{"compound": "LaSr2O3", "space_group": "P-3m1", "method": "DFT-r2SCAN", "enthalpy of formation [eV atom⁻¹]": -3.00}
{"compound": "Zr6Ta2WTc7C8", "space_group": "Pmm2", "method": "DFT-r2SCAN", "enthalpy of formation [eV atom⁻¹]": -0.60}
{"compound": "IrZrS4", "space_group": "Pm", "method": "r²SCAN+rVV10", "enthalpy of formation [eV atom⁻¹]": -1.01}
{"compound": "Bi2IrO5(O2)", "space_group": "P1", "method": "r²SCAN+rVV10", "enthalpy of formation [eV atom⁻¹]": -0.88}
{"compound": "VSc2LiN4", "space_group": "C2/m", "system": "no spin", "method": "DFT-r2SCAN", "enthalpy of formation [eV atom⁻¹]": -1.42}
{"compound": "Fe9F31", "space_group": "Amm2", "method": "r²SCAN+U", "enthalpy of formation [eV atom⁻¹]": -2.37}
{"compound": "Sn3Sc2N4", "space_group": "P3m1", "method": "r²SCAN+rVV10", "enthalpy of formation [eV atom⁻¹]": -0.95}
{"compound": "Pd5As3", "space_group": "Amm2", "method": "r²SCAN+rVV10", "enthalpy of formation [eV atom⁻¹]": -0.35}
{"compound": "TaThN3", "space_group": "Pnma", "method": "B3LYP", "enthalpy of formation [eV atom⁻¹]": -1.60}
{"compound": "Ga2SiS5", "space_group": "Imm2", "method": "r²SCAN+rVV10", "enthalpy of formation [eV atom⁻¹]": -0.77}
{"compound": "VTiSiO5", "space_group": "C2/c", "method": "r²SCAN+U", "enthalpy of formation [eV atom⁻¹]": -2.97}
{"compound": "Al3CuO6", "space_group": "R-3", "method": "DFT-r2SCAN", "enthalpy of formation [eV atom⁻¹]": -2.59}
{"compound": "NbO2F", "space_group": "Cmcm", "method": "DFT-r2SCAN", "enthalpy of formation [eV atom⁻¹]": -2.97}
{"compound": "Al2Be6O9", "space_group": "P-31m", "method": "DFT-r2SCAN", "enthalpy of formation [eV atom⁻¹]": -3.02}
{"compound": "CuYBaO3", "space_group": "P21/m", "method": "DFT-r2SCAN", "enthalpy of formation [eV atom⁻¹]": -2.66}
{"compound": "V2Hf2C3", "space_group": "C2/m", "method": "DFT-r2SCAN", "enthalpy of formation [eV atom⁻¹]": -0.84}
{"compound": "Sn2CaBaSb4", "space_group": "P21/m", "method": "DFT-r2SCAN", "enthalpy of formation [eV atom⁻¹]": -0.59}
{"compound": "IrSc2O5", "space_group": "Cmcm", "method": "DFT-r2SCAN", "enthalpy of formation [eV atom⁻¹]": -2.59}
{"compound": "V2RuO7", "space_group": "C2/c", "method": "r²SCAN+rVV10", "enthalpy of formation [eV atom⁻¹]": -2.10}
{"compound": "CdMg2SeS2", "space_group": "Cmc21", "method": "r²SCAN+rVV10", "enthalpy of formation [eV atom⁻¹]": -1.32}
{"compound": "Ta2Ge", "space_group": "I4/mcm", "method": "DFT-r2SCAN", "enthalpy of formation [eV atom⁻¹]": -0.33}
{"compound": "Sc4B", "space_group": "P-3m1", "method": "DFT-r2SCAN", "enthalpy of formation [eV atom⁻¹]": 0.00}
{"compound": "Nb2Sr3As4", "space_group": "Pmn21", "method": "DFT-r2SCAN", "enthalpy of formation [eV atom⁻¹]": -1.02}
{"compound": "Ni2Bi2O5", "space_group": "P-1", "method": "r²SCAN+U+rVV10", "enthalpy of formation [eV atom⁻¹]": -1.28}